Computed values

SiGe (F-43m) with Sb on 3.12% of the Ge sites (7.3×10²⁰ cm⁻³), ordered alloy, periodic array of neutral dopants, at the undoped r2SCAN lattice, no spin-orbit coupling
functional: DFT (r2SCAN)
remark: not checked against measurements
VBM shift upon doping, with host-core alignment: -0.044 eV
spectral weight retained by the valence band edge: 100 %
Sb character of the VBM: 2.4 %
shift of the conduction band minimum on doping, referenced to the host atomic cores: -0.057 eV
retained spectral weight at the conduction band minimum (CBM): 99 %
CBM weight on Sb: 4.5 %

β-Ga$_2$O$_3$:Sc (C2/m) with [Sc] = 1.6×10²¹ cm⁻³ (4.17% of the Ga sites), periodic neutral impurity centers of C$_{1h}$ symmetry, 6 O in the first coordination shell, pristine r2SCAN lattice vectors, non-SOC calculation
functional: LAK on r2SCAN geometries
remark: not checked against measurements
VBM shift upon doping, with host-core alignment: -0.018 eV
spectral weight retained by the valence band edge: 99 %
Sc character of the VBM: 0.1 %
shift of the conduction band minimum on doping, referenced to the host atomic cores: 0.140 eV
retained spectral weight at the conduction band minimum (CBM): 96 %
CBM weight on Sc: 0.7 %

Bi-substituted Ge (Fd-3m, dopant site fraction 3.12%, dopant density 1.4×10²¹ cm⁻³), neutral dopants arranged periodically, fixed undoped r2SCAN cell, without spin-orbit interaction, E$_c$ evaluated at L
functional: DFT (r2SCAN)
remark: not checked against measurements
VBM shift upon doping, with host-core alignment: -0.065 eV
spectral weight retained by the valence band edge: 98 %
Bi character of the VBM: 4.5 %
shift of the conduction band minimum on doping, referenced to the host atomic cores: -0.121 eV
retained spectral weight at the conduction band minimum (CBM): 96 %
CBM weight on Bi: 3.6 %

Si$_3$Ge (P-4m2) with a substitutional In concentration of 2.5×10²⁰/cm³ (2.08% of Ge lattice sites), ordered alloy, neutral dopants in a periodic supercell, undoped r2SCAN lattice parameters, without SOC
functional: DFT (r2SCAN)
remark: not checked against measurements
VBM shift upon doping, with host-core alignment: 0.098 eV
spectral weight retained by the valence band edge: 80 %
In character of the VBM: 5.3 %
shift of the conduction band minimum on doping, referenced to the host atomic cores: 0.022 eV
retained spectral weight at the conduction band minimum (CBM): 99 %
CBM weight on In: 1.0 %

nitrogen-doped germanium (Fd-3m) with a substitutional dopant concentration of 2.0×10²⁰ cm⁻³ (0.463 at.%), neutral dopants arranged periodically, fixed undoped r2SCAN cell, without spin-orbit interaction, E$_c$ evaluated at L
functional: TASK on r2SCAN geometries
remark: not checked against measurements
VBM shift upon doping, with host-core alignment: -0.025 eV
spectral weight retained by the valence band edge: 97 %
N character of the VBM: 0.6 %
shift of the conduction band minimum on doping, referenced to the host atomic cores: 0.019 eV
retained spectral weight at the conduction band minimum (CBM): 89 %
CBM weight on N: 0.7 %

β-Ga2O3 (C2/m) with H on 5.56% of the O sites (3.2×10²¹ cm⁻³), periodic array of neutral dopants, site beside 3 Ga (1 of them tetrahedral), at the undoped r2SCAN lattice, site symmetry m, no spin-orbit coupling
functional: LAK on r2SCAN geometries
remark: not checked against measurements; another form is close in energy, and other methods may prefer it; its carriers are neither clearly free nor bound
VBM shift upon doping, with host-core alignment: -0.097 eV
spectral weight retained by the valence band edge: 82 %
H character of the VBM: 0.1 %
shift of the conduction band minimum on doping, referenced to the host atomic cores: 0.408 eV
retained spectral weight at the conduction band minimum (CBM): 90 %
CBM weight on H: 3.0 %

GaN (P63mc) with Se on 6.25% of the N sites (2.7×10²¹ cm⁻³), periodic array of neutral dopants, at the undoped r2SCAN lattice, no spin-orbit coupling
functional: HSE06 on r2SCAN geometries
remark: not checked against measurements; its carriers are neither clearly free nor bound
VBM shift upon doping, with host-core alignment: 0.319 eV
spectral weight retained by the valence band edge: 54 %
Se character of the VBM: 28 %

3C-SiC:Ge (F-43m, 1.56% of Si sites, [Ge] = 7.6×10²⁰ cm⁻³), periodically doped with neutral impurities, r2SCAN cell parameters from before doping, excluding SOC
functional: TASK on r2SCAN geometries
remark: not checked against measurements
VBM shift upon doping, with host-core alignment: 0.007 eV
spectral weight retained by the valence band edge: 99 %
Ge character of the VBM: 0.7 %
shift of the conduction band minimum on doping, referenced to the host atomic cores: 0.012 eV
retained spectral weight at the conduction band minimum (CBM): 100 %
CBM weight on Ge: 1.2 %